[the bands' velocities (r²SCAN, with PBEsol's spin-orbit correction)] orthorhombic CHfZr (space group Imma), spin-orbit: if heavy: plasma frequency (r2SCAN, with any SOC correction) = 2.83 eV